compound  symmetry  system  functional  remark  result  observed
hexagonal Ca3AsP2  P-62m  -  r²SCAN+rVV10  -  atomic volume 25 Å³/atom  -
tetragonal NiRh3  I4/mmm  (112) face  DFT-PBEsol  -  work function φ 5.3 eV  -
cubic AgCu7Sb8F48  Fm-3m  -  DFT-r2SCAN  -  density ρ 3.75 g/cm3; energy relative to the most stable decomposition products 65 meV atom⁻¹; cohesive energy (E_coh) 3.62 eV per atom  -
monoclinic Ba2GeP2  P2_1/c  -  DFT-r2SCAN  -  E_f -1.1 eV per atom  -
Ba2Ni2Ga  P-3m1  -  r²SCAN+rVV10  -  mean specific surface energy of the Wulff polyhedron 0.52 J m-2; surface area fraction of the dominant form on the equilibrium crystal shape 40 %; flatness of the equilibrium crystal shape 1.9; elongation of the crystal's equilibrium form 1; particle sphericity from the Wulff construction 0.86; nanoparticle formation energy (size 5 nm) -0.115 eV per atom  -
tetragonal BeCdSi2As4  I-4  (100) face  DD-RSH-CAM, as a correction to r²SCAN  -  depth of the DD-RSH-CAM conduction band minimum below the vacuum level 3.52 eV; IP (DD-RSH-CAM, most stable surface) 5.31 eV  -
Heusler CuAuZn2  -  -  DFT-r2SCAN  -  E_f -0.2 eV per atom  -
BaZn2O3  I4/mmm  -  r²SCAN+rVV10  -  magnetization M 0.0 μ_B/atom  -
tetragonal NiSi3P4  I-42m  (110) face, spin-restricted  DFT-r2SCAN  may be polar  γ_surf 1.0 J m-2  -
monoclinic Sr8Hf7VN16  C2/m  -  DFT-PBEsol  -  K_0 168 GPa  -
tetragonal NiAu3  P4/mmm  -  DFT-r2SCAN  -  maximum on-site magnetic moment 0.57 μ_B; saturation magnetisation μ_0M_s 0.00 T; modulus of the electron spin polarization P(E_F) 0.00 %; min(E_non-FM) − E_FM -18 meV per magnetic atom  -
monoclinic Tl7AgTi8W8O40F8  Cm  -  HSEsol  -  calculated band gap 4.1 eV  -
triclinic CuI3  P-1  -  DFT-HSE06  -  calculated band gap 0.6 eV  -
trigonal Ba2InRuO6  P-3m1  (01-11) face  DFT-r2SCAN  -  γ_surf 1.1 J m-2  -
tetragonal LiPdIn4  I4/mcm  (101) face  r²SCAN+rVV10  -  work function φ 3.8 eV  -
monoclinic La3BiO6  P2_1/m  -  DFT-HSE06  -  calculated band gap 3.8 eV  -
orthorhombic TbAl4  Imma  -  DFT-r2SCAN  -  atomic volume 19 Å³/atom  -
hexagonal Ti2MnFe3  P6_3/mmc  (10-11) face  DFT-r2SCAN  -  work function φ 3.5 eV  -
monoclinic GeI2F2  C2/c  -  an optimally tuned hybrid (PBE-based)  -  tuned fraction of short-range exact exchange 48.2 %; spread of the Wannier function used for tuning 2.91 Å²  -
Au8(AsO4)7(PO4)  C2  -  DFT-HSE06  -  calculated band gap 3.7 eV  -
hexagonal SrAg5  P6/mmm  -  r²SCAN+rVV10  -  elongation of the crystal's equilibrium form 1.15; flatness of the equilibrium crystal shape 1; surface area fraction of the dominant form on the equilibrium crystal shape 31 %; mean specific surface energy of the Wulff polyhedron 1.04 J m-2; nanoparticle formation energy (size 5 nm) 0.010 eV per atom; particle sphericity from the Wulff construction 0.97  -
C40 chromium disilicide  -  -  DFT-HSE06  -  calculated smallest direct gap 1.62 eV  smallest direct gap 0.67 eV (optical absorption)
rhombohedral Ta2Al4C5  R-3m  F interstitial (F_i)  DFT-r2SCAN  -  E_bind (single F interstitial) 1.06 eV; relaxation volume of one F interstitial 7.5 Å3; change in the cell's net magnetic moment due to a single fluorine interstitial 0.00 μ_B  -
Lu2UO6  Immm  -  an optimally tuned hybrid (PBE-based)  -  tuned fraction of short-range exact exchange 21.6 %; spread of the Wannier function used for tuning 1.20 Å²  -
orthorhombic Zr4CuO2  Cmcm  -  r²SCAN+rVV10  -  calculated band gap 0.0 eV  -
tetragonal LaAu5Zn  I-4m2  -  DFT-r2SCAN  -  magnetization M 0.0 μ_B/atom  -
orthorhombic potassium metatitanate (K2TiO3)  Cmcm  -  DFT-r2SCAN  -  depth of the electron polaron state below the conduction band minimum 1.58 eV; electron self-trapping energy 0.59 eV; depth of the small electron polaron state localised on titanium 1.58 eV  -
Cu2GeSe2S  Cmc21  (001) surface  r²SCAN+rVV10  may be polar  γ_surf 0.5 J m-2  -
MgTi  Cmme  -  DFT-PBEsol  -  K_0 66 GPa  -
tetragonal Ni3Cu4Zn  P4/mmm  -  DFT-r2SCAN  -  K_0 181 GPa  -
orthorhombic Bi2ZrO5  Pnma  -  evGW0  -  calculated band gap 2.7 eV  -
orthorhombic AgCd2GaS4  Pmn2_1  -  HSE06+D3  -  E_f -0.7 eV per atom  -